a single Ru adatom on 3% biaxially tensile-strained Cu(100) was studied in r2SCAN+rVV10, where its closest Cu separation at the diffusion saddle point (lowest-barrier hop) equals 2.34 Å, its vertical distance above the clean surface's outermost atom at the saddle of the minimum-barrier hop equals 1.68 Å, its Bader partial charge at the lowest-barrier hop's transition state equals 0.06 e and its abs(μ_spin) on the adatom (Hirshfeld, easiest-hop saddle) equals 2.58 μB.